[LDA] SrS3 (strontium trisulfide) (P-421m), (100) facet, slab thickness = 13.3 Å: ionization potential (IP) = 5.39 eV
[vdW-DF-cx] double perovskite WNiCa2O6 (010) surface, slab thickness = 8.3 Å: ionization potential (IP) = 4.88 eV
[LDA] Ga5NP3As (11-20) surface (R3m), slab thickness = 5.6 Å: ionization potential (IP) = 5.35 eV
[r2SCAN+D3(BJ)-ATM] NbVO4 (001) surface (I41/a), slab thickness = 5.1 Å: ionization potential (IP) = 4.90 eV
[rVV10] SiTe (Cmc21), sheet, 1 layer: ionization potential (IP) = 4.49 eV
[LDA] HgTeSe2 (C2/m), 2D form, 3L: ionization potential (IP) = 5.13 eV
[HSE] Tl2CaBr4 (100) surface (C2/m), slab thickness = 18.3 Å: ionization potential (IP) = 6.76 eV
[HSE] Cd3MgSeTe3 (11-20) surface (P3m1), slab thickness = 4.5 Å: ionization potential (IP) = 6.27 eV
[r²SCAN] Bi2Sr2O2S3 (010) surface (C2/m), slab thickness = 7.9 Å: ionization potential (IP) = 4.76 eV
[LAK] SnHgS (11-20) surface (P3m1), slab thickness = 9.9 Å: ionization potential (IP) = 4.93 eV
[r2SCAN+D3(BJ)] BiSF (P3m1), sheet, 2 layers (remark: doubtful): ionization potential (IP) = 7.26 eV
[WC] Ag2KRbTe2 (11-20) surface (P-3m1), slab thickness = 7.1 Å: ionization potential (IP) = 4.18 eV
[rVV10] Sb2S3 (antimony(III) sulfide) (P-1), 2D form, 2L: ionization potential (IP) = 5.54 eV
[HISS] Ga2Al2NP3 (Cm), (010) surface, 9.1 Å film: ionization potential (IP) = 6.12 eV
[r²SCAN] BaNCOI (001) surface (Pnma), slab thickness = 17.7 Å: ionization potential (IP) = 5.87 eV
[vdW-DF3-opt1] ZnTlCl3 (001) surface (C2/m), slab thickness = 9.7 Å: ionization potential (IP) = 7.27 eV